Simulation summary

Crystal; Symmetry; Functional; Magnetization M [μB/atom]
rhombohedral YBi₂Se₄; R3̄m, rhombohedral; r2SCAN+D4; 0.0